r²SCAN+U run on manganese iron cyclotetraphosphate (MnFeP4O12) [C2/c, #15] finished: formation energy from the elements = -2.37 eV atom⁻¹
r²SCAN run on CaAuGe2 [Cmcm, #63] finished: average volume of calcium atoms by Bader partitioning = 14.6 Å³, average volume of gold atoms by Bader partitioning = 26.1 Å³, average volume of germanium atoms by Bader partitioning = 22.5 Å³
r²SCAN run on K6PaO6 [R-3, #148] finished: elastic stiffness constant C15 = -4.8 GPa
r²SCAN run on K2CrMoN4 [P1, #1] finished: effective mass of electrons at an angle of 5° to [101] = 0.75 m_0, effective mass of electrons at an angle of 18° to [1−10] = 0.89 m_0, effective mass of electrons at an angle of 19° to [11−1] = 1.2 m_0
r²SCAN run on RhIr5B4 [C2/m, #12] finished: electronic density of states at the Fermi level N(EF) = 0.33 per eV per atom
r²SCAN run on NbPd9Cu2 [P4/mmm, #123] finished: interband contribution to ε2 at 0.5 eV = 94, interband contribution to ε2 at 0.75 eV = 73, interband contribution to ε2 at 1 eV = 62, interband contribution to ε2 at 1.25 eV = 41, interband contribution to ε2 at 1.5 eV = 37, interband contribution to ε2 at 2 eV = 27
r²SCAN+rVV10 run on La4Bi3Te [I4/mmm] (remark: metallic, and in good metals electrons carry most of the heat) finished: κe at 300 K (Wiedemann–Franz, r2SCAN) = 24 W m-1 K-1, ratio of bulk to shear moduli (K/G) = 1.78, speed of longitudinal sound waves = 3.57 km s⁻¹, shear wave velocity = 2.02 km s⁻¹, mean sound speed = 2.25 km s⁻¹, Debye characteristic temperature = 203 K, minimal lattice thermal conductivity (k_min) = 0.39 W m-1 K-1
r²SCAN run on Pd4InAl3 [R-3m, #166] finished: electronic density of states at the Fermi level N(EF) = 0.32 per eV per atom